Calculated properties

* ZrO2 (polar orthorhombic Pca2₁) doped with Ni on 6.25% of the cation sublattice and charge-balanced by vacancies on 3.12% of O sites, zero pressure, one Zr30Ni2O62 SQS: r2SCAN+rVV10 (remark: not checked against measurements) a-axis length 5.243 Å, unit-cell dimension along the b axis 5.062 Å, c-axis lattice constant 5.095 Å
* ZrO2 (polar orthorhombic Pca2₁) doped with Gd on 6.25% of the cation sublattice and charge-balanced by vacancies on 1.56% of O sites, (001) growth plane, +2% biaxial strain, disorder represented by a single quasi-random Zr30Gd2O63 supercell: GGA-PBEsol (remark: not checked against measurements) a-axis length 5.368 Å, unit-cell dimension along the b axis 5.178 Å, c-axis lattice constant 5.048 Å